DFT results

An unsupported nanowire of diameter 0.78 nm with its axis along [100], made of niobium phosphide [I4_1md, tetragonal] (longitudinal transport at 300 K, one 10-atom Nb5P5 unit per period) was studied in PBEsol on rescaled r2SCAN geometries (remark: not checked against measurements), where its ballistic conductance equals 3.32 G₀, its ballistic conductance per cross-sectional area equals 0.545 ×10¹⁵ S/m², its ratio to the bulk's ballistic conductance per area equals 8.45 and its ratio to the bulk's conductivity (at the same constant relaxation time) equals 7.26.